Computed values

* periclase (MgO), (V_Mg + Ga_Mg) complex, charge 0, spin 1/2, about Cs symmetry, nucleus: Mg with 6 O at 2.01 to 2.23 Å, 2.23 Å from the atom with the most spin: r2SCAN on HSE06 geometries (remark: HSE06, which gave the structure, may spread the hole too far) quadrupole coupling eQVzz/h of ²⁵Mg 4.09 MHz, net spin on the atom (in its Voronoi cell) 0.005 electrons